At the r2SCAN level, B₂CoFe₂ in P4/mbm, #127 shows a ΔH_f of -0.2 eV/atom.
According to r2SCAN+rVV10, Mo (110) in contact with rutile-structured TiO₂ (101) has a film–substrate separation of 1.46 Å.
At the r2SCAN+rVV10 with HSE06 band edges level, Fm-3m Pt(100) on P63cm YInO3(10-10) (remark: this method failed a lab check: a barrier's change between two metals on one substrate) shows a barrier height Φ_Bn of 1.12 eV and a barrier height Φ_Bp of 2.45 eV.
According to r2SCAN+rVV10 with HSE06 band edges, P-4m2 AlInAs2(112) [zincblende (110)] on P21/c Ca3WO6(10-1) has a VBM of AlInAs₂ relative to Ca₃WO₆ of 3.17 eV and a CBM of AlInAs₂ relative to Ca₃WO₆ of -0.0554 eV.
At the r2SCAN+rVV10 level, fcc Pt (111) on a cubic BaZrO₃ (110) substrate, coincidence cell 3 shows a shortest nearest-neighbor distance across the interface of 2.00 Å and an interface dipole barrier of 1.53 eV.
At the r2SCAN+rVV10 with HSE06 band edges level, rhombohedral BiFeO₃ (112̄0) with an orthorhombic SrSnO₃ (001) overlayer shows a VBM of SrSnO₃ relative to BiFeO₃ of -1.01 eV and a CBM of SrSnO₃ relative to BiFeO₃ of -0.817 eV.
According to r2SCAN+rVV10, hexagonal NbSe₂ (0001) on a cubic ZrN (100) substrate has an ideal work of separation (W_sep) of 1.79 J m⁻², a shortest nearest-neighbor distance across the interface of 2.76 Å and a work function of NbSe₂ minus that of ZrN of 3.60 eV.
According to r2SCAN, B₂C₂Mg in Cmce, #64 has a ΔH_f of -0.2 eV/atom.
At the r2SCAN+rVV10 level, P6/mmm TaB2(10-12) on Fm-3m CdF2(111), fit 3 (remark: this method failed a lab check: work of separation) shows an ideal work of separation (W_sep) of 1.42 J m⁻².
According to HSE06, BiGaGe₇O₁₈ in P4̄2₁m, #113 has an assured electron DOS mass m_de calculated with the HSE06 hybrid functional of 0.63 mₑ and a smallest HSE06 direct gap between the first and second conduction bands near the band edge (up to 5 eV) of 2.19 eV.
At the r2SCAN+rVV10 with HSE06 band edges level, γ-Bi₂MoO₆ (100) with a cubic ZnS (100) overlayer shows a VBM of ZnS relative to Bi₂MoO₆ of 1.04 eV and a CBM of ZnS relative to Bi₂MoO₆ of 1.40 eV.
According to r2SCAN+rVV10, fcc Pt (111) on a hexagonal CaAgP (101̄0) substrate has a shortest nearest-neighbor distance across the interface of 2.30 Å and an interface dipole barrier of 2.26 eV.
According to r2SCAN+rVV10, hexagonal Pd₂Si (101̄0) on a cubic BeS (110) substrate has a shortest nearest-neighbor distance across the interface of 2.35 Å and an interface dipole barrier of -0.188 eV.
At the r2SCAN+rVV10 level, P4/mmm K2PdCl4(001) on R-3c Al2O3(01-12) shows an ideal work of separation (W_sep) of 0.355 J m⁻², a shortest nearest-neighbor distance across the interface of 2.48 Å and an interface dipole barrier of -2.94 eV.
According to r2SCAN+rVV10, rhombohedral CdCl₂ (0001) on a trigonal Pr₂O₃ (0001) substrate, coincidence cell 2 has an ideal work of separation (W_sep) of 0.246 J m⁻², a shortest nearest-neighbor distance across the interface of 3.12 Å and an interface dipole barrier of -0.0356 eV.
According to r2SCAN+rVV10 with HSE06 band edges, P-43m Cu3VS4(110) on Fm-3m Mg2Ge(110) has a VBM of Cu₃VS₄ relative to Mg₂Ge of -1.48 eV and a CBM of Cu₃VS₄ relative to Mg₂Ge of 0.101 eV.
At the r2SCAN with HSE06 band edges level, Be on amorphous ZrO2 (remark: a learned potential made the glass; doubtful) shows a barrier height Φ_Bp of 4.20 eV.
At the r2SCAN+rVV10 level, cubic SrTiO₃ (110) on an orthorhombic Sr₂Ta₂O₇ (010) substrate shows an ideal work of separation (W_sep) of 1.09 J m⁻², a shortest nearest-neighbor distance across the interface of 2.38 Å and an interface dipole barrier of 0.261 eV.
At the r2SCAN+rVV10 level, Pbam Ru5Si3(110) on Pm-3m TlBr(110) (remark: this method failed a lab check: work of separation) shows an ideal work of separation (W_sep) of 1.32 J m⁻².
According to r2SCAN+rVV10 with HSE06 band edges, trigonal BaMg₂Bi₂ (0001) with a trigonal SrMg₂Bi₂ (0001) overlayer, coincidence cell 2 has a VBM of SrMg₂Bi₂ relative to BaMg₂Bi₂ of 0.0145 eV and a CBM of SrMg₂Bi₂ relative to BaMg₂Bi₂ of 0.00883 eV.
At the r2SCAN+rVV10 level, cubic LaS (100) on a cubic ZnS (110) substrate (remark: this method failed a lab check: work of separation) shows an ideal work of separation (W_sep) of 0.770 J m⁻².
At the r2SCAN+rVV10 with HSE06 band edges level, Fm-3m NaI(100) on Pm-3m SrZrO3(100) shows a VBM of NaI relative to SrZrO₃ of 0.549 eV and a CBM of NaI relative to SrZrO₃ of 0.168 eV.
According to r2SCAN+rVV10, Fm-3m Rh(111) on Fddd TiSi2(001), fit 2 has an ideal work of separation (W_sep) of 5.73 J m⁻², a shortest nearest-neighbor distance across the interface of 2.39 Å and a work function of Rh minus that of TiSi₂ of 1.52 eV.
At the r2SCAN+rVV10 level, the monolayer Sb₂Te₃/graphite interface shows an energy per unit area to separate the interface into unrelaxed slabs of 0.281 J m⁻², a vertical separation d_z at the interface of 3.59 Å, a contact work function of 4.34 eV and a vacuum level shift on adding the 2D layer of 0.290 eV.
According to r2SCAN+rVV10 with HSE06 band edges, rhombohedral SbI₃ (101̄1) with a hexagonal CdSe (112̄0) overlayer has a VBM of CdSe relative to SbI₃ of 0.204 eV and a CBM of CdSe relative to SbI₃ of -0.528 eV.
At the r2SCAN level, BeGe₂Ti₆ in P6̄2m, #189 shows a ΔH_f of -0.5 eV/atom.
According to r2SCAN+rVV10 with HSE06 band edges, Pnma YAlO3(100) on F-43m CdS(110) has a VBM of YAlO₃ relative to CdS of -1.75 eV and a CBM of YAlO₃ relative to CdS of 3.50 eV.
According to r2SCAN+rVV10 with HSE06 band edges, cubic BaZrO₃ (100) with a cubic SrTiO₃ (100) overlayer has a VBM of SrTiO₃ relative to BaZrO₃ of 0.573 eV and a CBM of SrTiO₃ relative to BaZrO₃ of -0.771 eV.
At the r2SCAN+rVV10 with HSE06 band edges level, Fm-3m BaF2(111) on Pnma YCuS2(100) shows a VBM of BaF₂ relative to YCuS₂ of -4.41 eV and a CBM of BaF₂ relative to YCuS₂ of 1.77 eV.
According to r2SCAN+rVV10 with HSE06 band edges, hexagonal Mn₅Ge₃ (101̄0)/cubic C (110) (remark: this method failed a lab check: a barrier's change between two metals on one substrate) has a barrier height Φ_Bn of 4.14 eV and a barrier height Φ_Bp of 1.16 eV.
At the r2SCAN+rVV10 with HSE06 band edges level, tetragonal AlInP₂ (100) [zincblende (110)] with a cubic SrTiO₃ (100) overlayer, coincidence cell 3 shows a VBM of SrTiO₃ relative to AlInP₂ of -2.12 eV and a CBM of SrTiO₃ relative to AlInP₂ of -0.975 eV.
At the r2SCAN+rVV10 level, Ti4Cu2O in Fd-3m shows an adhesion energy per unit area on Mg(0001) calculated with r2SCAN+rVV10 of 2.75 J m⁻².